Computed values

Formula	Space group	System	measured	Method	Result
titanium niobium sulfide TiNbS4	#65	-	-	PBE	density of states at the Fermi level 0.517 states/eV per atom
ordered Cd0.5Hg0.5S0.75Se0.25	#160	Vac_Cd^{×} center (next to 1 S and 3 Se), 32 atoms/cell	-	PBE	mean outward shift of the defect site's first shell of neighbours -0.194 Å; largest shift of a host atom 0.205 Å
barium lead tin oxide BaPbSn2O6	#25	-	-	optB86b-vdW+U	calculated band gap 0.9 eV
R8 Si	-	-	-	LDA	calculated gap between filled and empty levels 0.000 eV
cadmium sulfide CdS	#194	(10-10) surface, film thickness 9.9 Å	CdS (P63mc): electron affinity = 4.5 eV (n-type)	HSE06@PBE	electron affinity 4.8 eV
In2SbGa6Al3P12	#5	-	-	r2SCAN	density 3.885 g/cm³; mean distance to the nearest neighbour 2.380 Å; lattice constant a 11.28 Å; lattice constant b 10.95 Å; lattice constant c 9.032 Å; β of the conventional cell 110.6 °
testibiopalladite (PdSbTe)	-	(001) surface, film thickness 6.6 Å	-	LDA	ionization energy 5.0 eV
CsSbF6	R-3	(11-20) surface, 7.6 Å film	-	r2SCAN+D3(BJ)	electron affinity 3.6 eV
SnSi5C3Ge3	#156	Al_Si center (site 1 of 5), Al doping level: 6.67%	-	PBE	lattice constant a 3.586 Å; lattice constant c 18.09 Å; mean distance from the doped site to its nearest neighbour 1.974 Å; change in volume per atom 0.188 %
calcium copper phosphide CaCuP	#194	S_P center, on 1 of 8 sublattice sites	-	r2SCAN	lattice constant a 3.992 Å; lattice constant c 8.009 Å; mean distance from the doped site to its 3 nearest neighbours 2.385 Å; change in volume per atom 0.229 %
GdY2Fe9	R3m	-	-	SevenNet-0 (machine-learned potential)	elastic Debye temperature 287.9 K
intermetallic Ru5Pt	#59	Ni_Ru center (next to 1 Pt and 11 Ru), Ni doping level: 5%	-	r2SCAN	density of states within about 0.4 eV of the Fermi level 0.984 states/eV per atom